CoGe(100) surface [Pnma], t_film = 8.0 Å / DFT (PBEsol) / density of electronic states g(E) within roughly 0.2 eV on either side of the Fermi level: 0.896 states/eV per atom / degree of spin polarisation around EF: -26.04 % / max. atomic spin moment ms: 0.954 Bohr magnetons
WV2Si2(100) surface [P4/mbm], t_film = 16.1 Å / DFT (r2SCAN) / density of electronic states g(E) within roughly 0.2 eV on either side of the Fermi level: 0.684 states/eV per atom
Cu2YbSi2, (100) slab, thickness of about 8 Å, with substitution of the outermost Cu by Pt / DFT (r2SCAN) / density of electronic states g(E) within roughly 0.2 eV on either side of the Fermi level: 0.539 states/eV per atom
Co3Ti2Ge(10-10) surface [P6_3/mmc], t_film = 4.2 Å / DFT (PBEsol) / density of electronic states g(E) within roughly 0.2 eV on either side of the Fermi level: 1.184 states/eV per atom
TiScO [P4/nmm] / hybrid DFT (HSE06) / density of electronic states g(E) within roughly 0.2 eV on either side of the Fermi level: 0.528 states/eV per atom
RuRh2Co2Al5 [Cm] / DFT (PBEsol) / density of electronic states g(E) within roughly 0.2 eV on either side of the Fermi level: 0.194 states/eV per atom / Voigt–Reuss–Hill shear modulus: 125.3 GPa / E_Hill: 312.6 GPa / ν (Hill average): 0.248 / aggregate compressional wave velocity VP: 7.064 km/s / aggregate shear-wave velocity VS: 4.091 km/s
HfN(10-10) surface [P6_3/mmc], t_film = 13.5 Å / r²SCAN+D3(BJ) / density of electronic states g(E) within roughly 0.2 eV on either side of the Fermi level: 0.316 states/eV per atom
TaAs2, (101) slab, thickness of about 10 Å, with substitution of the outermost As by P / DFT-LDA / density of electronic states g(E) within roughly 0.2 eV on either side of the Fermi level: 0.459 states/eV per atom
Ru2WNbTa2(100) surface [Cmmm], t_film = 6.7 Å / DFT (PBEsol) / density of electronic states g(E) within roughly 0.2 eV on either side of the Fermi level: 0.852 states/eV per atom
CoNiCu4 [Cm], (010) surface, 4.9 Å film / hybrid DFT (HSE06) / density of electronic states g(E) within roughly 0.2 eV on either side of the Fermi level: 0.277 states/eV per atom / degree of spin polarisation around EF: -2.33 % / max. atomic spin moment ms: 1.990 Bohr magnetons
NbScC2(11-20) surface [P6_3/mmc], t_film = 8.0 Å / r²SCAN+rVV10 / density of electronic states g(E) within roughly 0.2 eV on either side of the Fermi level: 0.463 states/eV per atom
CoIrGe4 [P4/mmm] / r²SCAN+rVV10 / density of electronic states g(E) within roughly 0.2 eV on either side of the Fermi level: 0.376 states/eV per atom
NiPd3Sb8(0001) surface [R-3], t_film = 11.1 Å / hybrid DFT (HSE06) / density of electronic states g(E) within roughly 0.2 eV on either side of the Fermi level: 0.332 states/eV per atom
Pd4PtRh(001) surface [C2/m], t_film = 12.6 Å / HSE12 / density of electronic states g(E) within roughly 0.2 eV on either side of the Fermi level: 0.840 states/eV per atom
Sn2InPdBa, (100) slab, roughly 10 angstroms thick, using the ordered phase's crystallographic axes, outermost indium atoms replaced by gallium / hybrid DFT (HSE06) / density of electronic states g(E) within roughly 0.2 eV on either side of the Fermi level: 0.419 states/eV per atom
Zr2ZnIn [I4/mmm], (100) surface, 8.7 Å film / BEEF-vdW / density of electronic states g(E) within roughly 0.2 eV on either side of the Fermi level: 0.976 states/eV per atom